Relaxed structures from a DFT study of an O vacancy near the interface of Al2O3 on Ge(001)

They can include metastable forms and reference structures, such as a clean host or a free molecule. Learned potentials proposed many of the starting structures, and made any amorphous part.

A periodic cell (Al52Ge96H4O89, charge +2), relaxed in r2SCAN:
241
Lattice="11.3521 0 0 0 11.3521 0 0.9681 0.4424 29.8057" pbc="T T T"
O 8.451 8.589 0.04
Ge 4.97 10.546 0.409
Ge 3.944 3.884 0.489
Ge 7.456 1.41 0.65
Ge 2.176 1.955 0.662
Ge 10.579 4.799 0.712
Ge 1.028 6.498 0.788
Ge 7.345 7.304 0.785
Ge 9.818 9.608 0.818
Ge 5.923 2.963 1.828
Ge 0.286 2.965 1.933
Ge 5.773 8.735 1.941
Ge 3.299 0.204 1.958
Ge 2.989 5.638 1.964
Ge 8.807 5.773 2.071
Ge 0.193 8.411 2.076
Ge 8.727 11.349 2.148
Ge 1.713 10.042 3.234
Ge 7.293 4.356 3.345
Ge 4.412 7.182 3.287
Ge 10.242 1.489 3.354
Ge 4.611 1.581 3.453
Ge 1.665 4.278 3.503
Ge 7.276 9.955 3.499
Ge 10.118 7.183 3.595
Ge 0.326 0.086 4.774
Ge 8.759 2.917 4.763
Ge 5.893 5.813 4.765
Ge 3.042 8.605 4.761
Ge 5.949 0.115 4.889
Ge 3.129 2.919 4.894
Ge 0.242 5.721 4.899
Ge 8.722 8.617 4.958
Ge 10.157 4.313 6.249
Ge 4.53 4.391 6.242
Ge 1.659 7.2 6.24
Ge 4.479 10.018 6.204
Ge 10.216 10.067 6.236
Ge 1.702 1.488 6.262
Ge 7.389 1.523 6.262
Ge 7.3 7.167 6.282
Ge 8.815 0.122 7.693
Ge 0.255 2.923 7.668
Ge 5.953 2.961 7.667
Ge 3.103 5.798 7.669
Ge 8.763 5.755 7.676
Ge 0.249 8.621 7.673
Ge 5.9 8.633 7.669
Ge 3.111 11.424 7.682
Ge 4.539 1.515 9.076
Ge 10.215 1.534 9.112
Ge 7.377 4.349 9.095
Ge 1.684 4.365 9.073
Ge 4.507 7.218 9.081
Ge 10.182 7.192 9.091
Ge 1.679 10.028 9.071
Ge 7.355 10.043 9.074
Ge 3.088 2.919 10.505
Ge 8.789 2.942 10.537
Ge 5.963 5.807 10.469
Ge 11.631 5.793 10.528
Ge 3.08 8.625 10.504
Ge 8.765 8.63 10.524
Ge 5.979 11.487 10.535
Ge 11.658 11.473 10.503
Ge 4.551 4.375 11.82
Ge 10.244 4.329 11.93
Ge 7.332 7.202 11.941
Ge 4.494 10.058 11.869
Ge 10.221 10.087 11.872
Ge 1.694 1.498 11.981
Ge 7.415 1.535 11.997
Ge 1.686 7.243 11.955
Ge 5.933 3.022 13.321
Ge 3.166 5.761 13.266
Ge 8.832 5.779 13.316
Ge 5.862 8.659 13.32
Ge 11.569 2.866 13.443
Ge 11.613 8.745 13.354
Ge 3.134 11.425 13.409
Ge 8.93 11.491 13.415
Ge 7.35 10.075 14.621
Ge 4.651 1.477 14.742
Ge 1.798 4.307 14.653
Ge 7.467 4.324 14.749
Ge 4.47 7.196 14.748
Ge 10.195 7.29 14.691
Ge 1.63 10.136 14.898
Ge 10.149 1.614 15.082
Ge 11.76 5.87 15.857
Ge 6.429 0.452 16.018
Ge 6.283 6.061 16.012
Ge 8.573 8.57 16.043
Ge 3.117 2.796 16.114
Ge 2.766 8.347 16.182
Ge 7.861 2.476 16.423
Ge 0.589 0.465 16.597
O 7.496 7.226 16.672
O 1.49 7.059 16.835
H 11.039 5.179 17.025
O 1.776 1.916 17.097
O 6.384 3.161 17.364
O 9.126 9.499 17.381
H 5.912 11.539 17.422
O 3.599 9.128 17.459
O 3.593 3.56 17.648
O 5.781 5.867 17.728
O 8.713 2.331 18.055
O 11.71 11.023 18.095
O 6.488 9.145 18.181
Al 5.245 4.245 18.412
Al 1.854 3.179 18.594
Al 1.007 6.781 18.619
Al 6.602 7.358 18.594
Al 4.797 9.185 18.694
O 1.709 5.114 18.824
Al 7.075 2.439 19.011
O 11.425 3.083 18.981
Al 8.378 9.376 18.998
O 5.808 1.294 19.184
O 1.295 8.363 19.179
O 10.771 6.228 19.351
O 8.155 7.586 19.411
Al 11.712 9.805 19.411
Al 9.892 2.232 19.555
O 5.069 7.7 19.601
O 6.612 3.986 19.706
O 4.375 4.796 19.84
O 10.08 9.175 19.844
O 4.477 10.434 19.897
O 7.731 10.677 20.025
Al 11.223 4.6 20.057
O 2.504 3.036 20.237
Al 6.049 11.314 20.197
O 8.128 1.922 20.37
Al 2.726 4.958 20.359
Al 9.809 7.451 20.354
O 10.278 0.707 20.556
O 9.802 3.749 20.701
O 1.373 10.739 20.695
Al 5.652 4.444 21.14
O 2.986 6.605 21.11
Al 3.118 10.529 21.065
O 1.083 5.001 21.302
Al 4.556 7.533 21.312
Al 8.53 0.326 21.369
Al 11.63 0.471 21.67
Al 8.463 3.125 21.65
O 5.687 6.142 21.698
O 11.2 7.418 21.738
O 8.814 6.979 21.843
Al 2.744 2.406 21.878
O 3.496 0.689 22.003
Al 1.429 6.651 21.953
O 3.53 9.055 21.978
O 6.337 11.592 21.954
O 4.611 3.291 22.053
O 6.292 8.536 22.089
O 0.996 1.914 22.348
O 7.295 4.225 22.329
Al 7.105 6.993 22.284
O 8.89 1.67 22.593
O 8.519 10.339 22.688
Al 4.979 0.663 23.026
Al 10.081 7.117 23.079
Al 6.796 9.856 23.14
O 11.306 10.913 23.179
O 2.611 3.283 23.498
O 1.758 6.752 23.614
Al 3.877 9.167 23.722
Al 4.333 3.466 23.797
O 5.169 10.436 23.834
O 7.395 6.445 23.962
Al 9.794 10.255 23.962
Al 0.944 2.724 24.083
Al 7.153 4.59 24.09
O 10.444 5.795 24.244
O 4.517 7.665 24.191
O 10.016 8.47 24.206
Al 8.947 1.836 24.309
O 4.883 1.852 24.317
O 7.442 2.768 24.542
O 10.364 2.916 24.458
O 5.332 4.784 24.489
Al 1.084 10.96 24.588
Al 0.84 5.944 24.75
O 2.641 10.085 24.654
O 7.136 9.097 24.873
O 9.087 11.556 25.008
O 1.377 1.28 25.097
O 0.954 4.267 25.24
Al 4.888 6.402 25.25
Al 10.005 4.426 25.423
Al 7.628 7.436 25.406
O 11.295 10.063 25.616
O 8.213 4.722 25.672
Al 10.713 8.267 25.956
Al 5.247 1.489 26.056
O 12.014 7.002 26.163
O 6.644 11.736 26.196
Al 7.396 3.224 26.287
Al 6.454 9.984 26.307
O 3.621 6.046 26.407
O 6.263 6.819 26.447
O 9.037 7.588 26.431
Al 3.28 10.215 26.384
O 3.787 0.628 26.489
O 2.908 3.171 26.744
Al 8.465 11.661 26.744
Al 2.209 1.513 26.805
O 5.77 2.988 26.81
O 8.615 2.146 26.864
Al 1.015 3.908 27.033
O 2.734 8.612 27.001
O 4.9 9.619 26.976
O 10.527 4.097 27.089
Al 2.135 6.931 27.243
O 1.736 11.051 27.278
Al 3.645 4.59 27.422
O 7.943 9.94 27.358
Al 11.311 10.552 27.446
O 12.029 2.233 27.543
O 10.054 11.755 27.595
O 10.675 8.908 27.664
Al 10.219 2.289 27.766
O 1.931 5.158 27.917
Al 8.943 8.579 27.965
Al 6.117 6.719 28.232
Al 3.823 8.684 28.492
O 5.089 5.074 28.584
H 5.537 10.531 28.838
O 7.828 7.269 28.872
O 2.469 7.423 28.98
Al 2.142 11.121 29.048
O 2.687 1.431 29.058
H 10.975 4.97 29.137
O 5.167 7.798 29.112
O 11.779 10.749 29.329
O 9.592 2.595 29.417
O 3.298 9.992 29.534
O 7.28 0.726 29.674

A periodic cell (Al52Ge96H4O89, charge -1, net moment 1 μB), relaxed in r2SCAN:
241
Lattice="11.3521 0 0 0 11.3521 0 0.9681 0.4424 29.8057" pbc="T T T"
O 8.281 8.704 -0.002
Ge 2.276 2.09 0.353
Ge 4.915 10.531 0.443
Ge 4.759 4.817 0.62
Ge 7.405 1.382 0.678
Ge 6.659 6.644 0.718
Ge 9.629 9.563 0.742
Ge 10.469 4.66 0.825
Ge 0.869 6.405 0.939
Ge 3.153 0.253 1.867
Ge 0.298 2.781 1.865
Ge 5.887 2.941 1.887
Ge 5.782 8.642 1.865
Ge 8.628 5.729 2.01
Ge 2.94 5.673 2.062
Ge 11.389 8.422 2.072
Ge 8.693 11.32 2.17
Ge 1.641 10.031 3.214
Ge 4.505 1.535 3.415
Ge 10.181 1.487 3.383
Ge 7.262 4.298 3.423
Ge 4.336 7.261 3.36
Ge 1.608 4.169 3.461
Ge 9.974 7.137 3.548
Ge 7.215 9.905 3.464
Ge 5.875 0.076 4.846
Ge 8.712 2.879 4.828
Ge 0.174 5.683 4.824
Ge 5.83 5.804 4.775
Ge 2.949 8.636 4.814
Ge 0.261 11.413 4.777
Ge 3.086 2.885 4.904
Ge 8.649 8.587 4.959
Ge 1.576 7.162 6.229
Ge 4.425 10.023 6.23
Ge 10.161 10.033 6.239
Ge 1.649 1.462 6.273
Ge 7.312 1.473 6.27
Ge 10.127 4.303 6.257
Ge 4.475 4.372 6.251
Ge 7.242 7.148 6.304
Ge 5.902 2.939 7.67
Ge 11.572 2.914 7.674
Ge 8.732 5.746 7.681
Ge 3.043 5.779 7.665
Ge 5.855 8.627 7.68
Ge 11.545 8.591 7.677
Ge 3.071 11.425 7.705
Ge 8.764 11.445 7.695
Ge 4.496 1.514 9.109
Ge 10.176 1.518 9.111
Ge 7.343 4.331 9.094
Ge 1.642 4.351 9.096
Ge 4.461 7.204 9.081
Ge 10.142 7.176 9.12
Ge 1.638 10.009 9.075
Ge 7.321 10.028 9.099
Ge 3.047 2.914 10.526
Ge 8.765 2.938 10.533
Ge 5.935 5.8 10.458
Ge 3.054 8.617 10.499
Ge 8.737 8.618 10.542
Ge 5.96 11.489 10.549
Ge 11.631 11.465 10.498
Ge 11.607 5.785 10.551
Ge 4.522 4.375 11.825
Ge 4.472 10.053 11.876
Ge 10.206 10.081 11.883
Ge 1.654 1.495 12.008
Ge 7.406 1.542 12.012
Ge 10.213 4.322 11.953
Ge 1.679 7.244 11.975
Ge 7.308 7.188 11.954
Ge 5.921 3.041 13.309
Ge 3.167 5.773 13.281
Ge 8.806 5.776 13.328
Ge 5.848 8.657 13.314
Ge 11.629 8.758 13.356
Ge 3.124 11.425 13.406
Ge 8.938 11.499 13.408
Ge 11.542 2.862 13.465
Ge 7.348 10.086 14.597
Ge 4.654 1.487 14.726
Ge 1.791 4.312 14.661
Ge 10.201 7.303 14.672
Ge 7.419 4.343 14.774
Ge 4.477 7.202 14.785
Ge 1.645 10.15 14.938
Ge 10.133 1.61 15.138
Ge 11.758 5.888 15.86
Ge 6.463 0.494 15.982
Ge 6.293 6.101 16.049
Ge 8.578 8.579 16.009
Ge 3.132 2.804 16.11
Ge 2.796 8.367 16.189
Ge 7.954 2.498 16.351
Ge 0.604 0.463 16.593
O 7.575 7.205 16.619
O 1.491 7.078 16.839
H 11.039 5.2 17.031
O 1.821 1.918 17.111
O 6.45 3.248 17.343
H 5.926 11.445 17.338
O 9.111 9.495 17.369
O 3.61 9.077 17.522
O 3.623 3.582 17.646
O 5.797 5.926 17.786
O 8.784 2.396 18.011
O 11.754 11.018 18.105
O 6.462 9.078 18.238
Al 5.294 4.262 18.413
Al 1.926 3.196 18.598
Al 1.058 6.809 18.62
Al 6.55 7.343 18.777
Al 4.774 9.148 18.79
Al 7.15 2.5 18.943
O 1.769 5.151 18.855
O 11.494 3.116 18.962
Al 8.391 9.355 18.987
O 5.874 1.355 19.074
O 1.348 8.373 19.22
O 10.825 6.25 19.344
Al 11.764 9.821 19.431
Al 9.956 2.262 19.519
O 8.173 7.574 19.456
O 6.676 4.017 19.707
O 5.051 7.718 19.777
O 10.12 9.171 19.827
O 4.42 4.769 19.863
O 4.51 10.484 19.917
Al 11.298 4.628 20.042
O 7.766 10.703 19.959
Al 6.089 11.383 20.095
O 8.209 1.973 20.304
O 2.539 3.055 20.26
Al 2.781 4.991 20.395
Al 9.878 7.458 20.356
O 10.331 0.742 20.534
O 9.874 3.785 20.676
O 1.421 10.748 20.734
Al 5.71 4.427 21.145
Al 3.179 10.536 21.146
O 3.067 6.586 21.229
Al 8.516 0.389 21.323
O 1.125 5.023 21.316
Al 8.531 3.158 21.603
Al 4.606 7.561 21.591
Al 11.651 0.482 21.68
O 5.772 6.107 21.711
O 6.476 0.474 21.789
O 8.925 6.921 21.828
O 11.281 7.443 21.758
Al 2.762 2.398 21.887
O 3.566 0.738 21.993
Al 1.491 6.653 22.009
O 6.439 8.496 22.034
O 4.716 3.233 22.074
O 3.621 9.133 22.109
Al 7.215 6.938 22.234
O 7.371 4.227 22.318
O 1.032 1.912 22.381
O 8.94 1.717 22.561
O 8.604 10.386 22.615
Al 5.129 0.793 22.906
Al 6.942 9.822 23.038
Al 10.16 7.103 23.09
O 11.316 10.945 23.194
O 2.654 3.307 23.487
O 5.382 10.533 23.602
O 1.769 6.714 23.676
Al 4.374 3.457 23.8
O 4.565 7.553 23.85
O 7.507 6.42 23.917
Al 4.107 9.264 23.931
Al 9.817 10.265 23.975
Al 0.999 2.718 24.127
Al 7.191 4.594 24.07
O 10.05 8.463 24.197
O 4.873 1.833 24.331
Al 8.952 1.854 24.28
O 10.47 5.79 24.296
O 7.436 2.77 24.529
O 10.373 2.92 24.488
O 5.37 4.79 24.452
O 2.616 10.08 24.646
Al 1.089 10.978 24.607
O 7.314 9.103 24.705
Al 0.856 5.928 24.818
O 9.04 11.574 24.981
O 1.415 1.283 25.15
Al 4.884 6.432 25.124
O 1.007 4.246 25.27
Al 7.719 7.452 25.332
Al 9.987 4.419 25.453
O 11.245 10.09 25.603
O 8.198 4.716 25.683
O 4.826 9.491 25.855
Al 10.702 8.272 25.987
Al 6.473 9.993 26.03
Al 5.187 1.479 26.071
O 6.601 0.403 26.183
O 12.068 7.041 26.201
Al 7.349 3.229 26.278
O 6.252 6.933 26.256
O 3.696 6.046 26.393
O 9.056 7.594 26.437
Al 3.254 10.166 26.353
O 3.804 0.545 26.605
Al 8.408 11.671 26.732
O 5.7 3.024 26.787
O 2.938 3.129 26.805
O 8.558 2.164 26.886
Al 2.229 1.469 26.972
Al 1.048 3.881 27.057
O 10.54 4.106 27.1
O 2.832 8.625 27.189
O 7.864 9.919 27.241
Al 2.181 6.892 27.281
O 1.692 10.972 27.292
Al 3.752 4.551 27.46
Al 11.251 10.568 27.451
O 9.995 0.418 27.563
O 11.993 2.224 27.57
O 10.648 8.924 27.672
Al 10.178 2.297 27.783
O 1.999 5.144 27.885
Al 6.037 6.878 28.017
Al 8.891 8.626 28.047
O 5.244 5.27 28.568
O 7.706 7.284 28.692
Al 3.52 8.592 28.836
O 2.624 1.335 28.94
O 5.115 8.024 28.874
H 5.428 10.546 28.864
O 2.313 7.319 29.094
Al 2.013 11.083 29.096
H 11.039 4.978 29.169
O 11.658 10.794 29.329
O 9.529 2.579 29.427
O 7.215 0.715 29.679
O 3.096 9.964 29.768

A periodic cell (Al52Ge96H4O89, charge -1, net moment 1 μB), relaxed in r2SCAN:
241
Lattice="11.3521 0 0 0 11.3521 0 0.9681 0.4424 29.8057" pbc="T T T"
O 8.447 8.606 0.034
Ge 4.028 3.878 0.478
Ge 4.987 10.543 0.46
Ge 2.173 1.953 0.588
Ge 7.455 1.404 0.711
Ge 10.57 4.79 0.704
Ge 1.035 6.47 0.802
Ge 7.37 7.303 0.809
Ge 9.819 9.606 0.854
Ge 3.28 0.22 1.942
Ge 0.277 2.938 1.895
Ge 5.953 2.97 1.866
Ge 3.008 5.613 1.948
Ge 5.789 8.723 1.967
Ge 8.825 5.768 2.099
Ge 0.198 8.393 2.077
Ge 8.73 11.337 2.178
Ge 1.716 10.036 3.249
Ge 4.413 7.164 3.307
Ge 10.251 1.486 3.374
Ge 7.309 4.36 3.388
Ge 4.61 1.573 3.463
Ge 1.67 4.241 3.487
Ge 7.284 9.939 3.538
Ge 10.13 7.179 3.624
Ge 0.332 0.083 4.777
Ge 8.769 2.91 4.772
Ge 5.901 5.81 4.779
Ge 3.047 8.597 4.76
Ge 5.942 0.102 4.892
Ge 3.131 2.905 4.894
Ge 0.258 5.702 4.888
Ge 8.73 8.607 4.979
Ge 4.479 10.005 6.223
Ge 1.707 1.476 6.28
Ge 7.387 1.517 6.275
Ge 10.168 4.303 6.261
Ge 4.527 4.386 6.255
Ge 1.665 7.189 6.252
Ge 7.305 7.159 6.309
Ge 10.223 10.065 6.257
Ge 8.814 0.119 7.694
Ge 0.263 2.919 7.664
Ge 5.948 2.953 7.665
Ge 8.776 5.745 7.675
Ge 3.103 5.788 7.671
Ge 0.25 8.608 7.672
Ge 5.908 8.632 7.674
Ge 3.119 11.417 7.685
Ge 4.537 1.513 9.096
Ge 10.22 1.533 9.12
Ge 7.378 4.343 9.099
Ge 1.679 4.358 9.089
Ge 4.508 7.215 9.091
Ge 10.182 7.183 9.107
Ge 1.678 10.024 9.082
Ge 7.359 10.043 9.092
Ge 3.072 2.906 10.506
Ge 8.79 2.94 10.532
Ge 5.965 5.804 10.459
Ge 11.636 5.79 10.532
Ge 3.081 8.62 10.497
Ge 8.766 8.619 10.521
Ge 5.993 11.496 10.535
Ge 11.657 11.468 10.499
Ge 4.538 4.371 11.812
Ge 10.237 4.331 11.944
Ge 7.333 7.197 11.948
Ge 4.495 10.065 11.869
Ge 10.21 10.087 11.879
Ge 1.671 1.503 12.007
Ge 7.42 1.543 12.014
Ge 1.681 7.25 11.971
Ge 3.169 5.768 13.247
Ge 5.93 3.042 13.298
Ge 8.815 5.77 13.314
Ge 5.863 8.66 13.296
Ge 11.62 8.759 13.345
Ge 3.131 11.423 13.391
Ge 8.941 11.497 13.408
Ge 11.541 2.857 13.455
Ge 1.793 4.312 14.634
Ge 7.344 10.085 14.606
Ge 4.649 1.493 14.713
Ge 4.472 7.199 14.747
Ge 10.186 7.298 14.671
Ge 7.445 4.322 14.772
Ge 1.632 10.154 14.92
Ge 10.127 1.602 15.142
Ge 11.755 5.881 15.829
Ge 6.451 0.506 15.972
Ge 6.271 6.072 15.983
Ge 8.571 8.58 16.023
Ge 3.118 2.806 16.089
Ge 2.781 8.363 16.141
Ge 7.97 2.469 16.349
Ge 0.583 0.452 16.569
O 7.48 7.246 16.69
O 1.479 7.073 16.824
H 11.036 5.194 17.005
O 1.789 1.927 17.097
O 6.397 3.169 17.371
O 9.132 9.487 17.383
H 5.925 11.512 17.352
O 3.599 9.117 17.46
O 3.595 3.576 17.633
O 5.777 5.875 17.716
O 8.73 2.345 18.05
O 11.709 11.033 18.101
O 6.5 9.172 18.198
Al 5.262 4.243 18.372
Al 6.62 7.362 18.538
Al 1.862 3.167 18.554
Al 1.002 6.792 18.583
Al 4.801 9.192 18.675
O 1.697 5.117 18.806
Al 7.075 2.45 18.959
O 11.433 3.08 18.975
Al 8.368 9.381 18.984
O 5.796 1.325 19.214
O 1.284 8.358 19.195
O 10.771 6.237 19.344
O 8.151 7.59 19.411
Al 11.707 9.81 19.389
Al 9.889 2.238 19.523
O 5.08 7.707 19.584
O 6.645 3.994 19.723
O 4.386 4.802 19.811
O 10.078 9.183 19.852
O 4.476 10.432 19.895
Al 11.227 4.601 20.021
O 7.735 10.681 20.03
O 2.508 3.034 20.213
Al 6.052 11.321 20.178
O 8.127 1.915 20.336
Al 2.729 4.955 20.315
Al 9.808 7.457 20.341
O 10.279 0.724 20.566
O 9.79 3.767 20.669
O 1.366 10.738 20.7
Al 5.646 4.468 21.107
O 2.98 6.601 21.081
Al 3.111 10.526 21.05
Al 8.546 0.345 21.346
O 1.087 4.979 21.276
Al 4.541 7.535 21.275
Al 8.425 3.153 21.583
Al 11.632 0.477 21.671
O 5.679 6.159 21.698
O 8.811 6.993 21.835
O 11.208 7.402 21.752
Al 2.714 2.422 21.861
Al 1.428 6.613 21.942
O 3.473 0.701 21.983
O 4.6 3.322 22.024
O 3.526 9.056 21.98
O 6.315 11.58 21.95
O 6.289 8.558 22.099
O 7.29 4.239 22.341
Al 7.101 7.019 22.27
O 0.988 1.926 22.355
O 8.834 1.71 22.563
O 8.523 10.382 22.698
Al 4.95 0.667 22.994
Al 10.071 7.125 23.079
Al 6.789 9.9 23.121
O 11.298 10.952 23.195
O 2.605 3.294 23.494
O 1.804 6.641 23.592
Al 4.325 3.503 23.749
Al 3.859 9.179 23.731
O 5.142 10.459 23.831
O 7.398 6.472 23.951
Al 9.792 10.29 23.995
Al 0.939 2.732 24.109
Al 7.146 4.623 24.086
O 10.431 5.798 24.24
O 4.479 7.686 24.247
O 10.001 8.491 24.191
O 4.861 1.875 24.274
Al 8.906 1.855 24.268
O 10.325 2.916 24.439
O 5.322 4.802 24.492
O 7.397 2.765 24.577
Al 1.072 11.002 24.618
O 2.61 10.086 24.661
Al 0.834 5.945 24.759
O 7.127 9.146 24.861
O 9.035 11.606 25.017
O 1.37 1.312 25.14
O 0.916 4.256 25.253
Al 4.857 6.428 25.303
Al 10.002 4.419 25.413
Al 7.619 7.485 25.386
O 11.232 10.113 25.599
O 8.187 4.729 25.663
Al 10.704 8.292 25.946
Al 5.188 1.458 25.984
O 12.03 7.087 26.085
O 6.602 0.43 26.203
Al 7.367 3.252 26.295
Al 6.444 10.014 26.309
O 6.277 6.847 26.431
O 9.023 7.63 26.417
Al 3.251 10.179 26.403
O 3.748 0.636 26.473
O 3.709 5.855 26.5
O 5.622 3.084 26.712
Al 8.432 11.704 26.774
Al 2.208 1.534 26.942
O 2.905 3.215 26.888
O 4.893 9.647 26.945
O 8.479 2.168 27.014
O 2.788 8.519 26.976
Al 0.998 3.944 27.081
O 10.45 4.043 27.068
Al 4.25 4.281 27.206
Al 2.113 6.846 27.297
O 7.934 9.977 27.349
O 1.719 11.003 27.274
Al 11.282 10.581 27.46
O 10.041 0.45 27.564
O 12.008 2.257 27.587
O 10.665 8.934 27.65
Al 10.184 2.321 27.811
O 1.558 5.309 27.929
Al 8.939 8.605 27.981
Al 6.195 6.717 28.235
O 5.389 5.027 28.538
Al 3.825 8.625 28.5
O 7.871 7.284 28.861
H 5.553 10.508 28.896
O 2.692 1.371 28.98
O 2.511 7.405 29.005
O 5.21 7.787 29.077
Al 2.124 11.068 29.06
H 10.855 4.964 29.187
O 11.753 10.763 29.33
O 9.611 2.575 29.475
O 3.299 9.955 29.503
O 7.276 0.74 29.686
